Calculated properties

With TASK, we obtain for HfWSe4 (space group P2/m) (+1.5% biaxial strain in the (001) plane) a density of states within about 0.2 eV of the Fermi level of 0.541 states/eV per atom.